Relaxed structures from a DFT study of a free-standing (010) film of 6 cation layers cut from polar orthorhombic (Pca21) HfO2; polar axis c, bare

They can include metastable forms, forms that only their symmetry keeps from distorting, and reference structures, such as a clean host or a free molecule. Many lattices were held, and may come from another functional. Learned potentials proposed many of the starting structures, and made any amorphous part.

A film (12 Hf and 24 O atoms), relaxed in r2SCAN+rVV10:
36
Lattice="5.0381 0 0 0 5.2247 0 0 0 29.6" pbc="T T F"
O 5.013 1.325 7.023
O 2.567 4.219 7.024
Hf 3.79 2.772 7.691
Hf 1.271 0.16 8.068
O 2.418 1.769 8.682
O 0.125 3.775 8.682
O 0.12 1.125 9.775
O 2.423 4.419 9.775
Hf 1.272 2.772 10.282
Hf 3.791 0.16 10.949
O 2.662 1.845 11.439
O 4.919 3.699 11.439
O 4.921 1.083 12.577
O 2.661 4.461 12.577
Hf 3.791 2.772 13.045
Hf 1.272 0.16 13.763
O 2.399 1.851 14.226
O 0.145 3.693 14.226
O 0.145 1.081 15.374
O 2.399 4.464 15.374
Hf 1.272 2.772 15.837
Hf 3.791 0.16 16.555
O 2.661 1.849 17.023
O 4.921 3.696 17.023
O 4.92 1.087 18.162
O 2.662 4.457 18.162
Hf 3.791 2.772 18.651
Hf 1.272 0.16 19.318
O 2.424 1.807 19.825
O 0.121 3.738 19.825
O 0.126 1.163 20.918
O 2.419 4.382 20.918
Hf 1.272 2.772 21.532
Hf 3.791 0.16 21.909
O 2.568 1.607 22.577
O 5.015 3.938 22.577
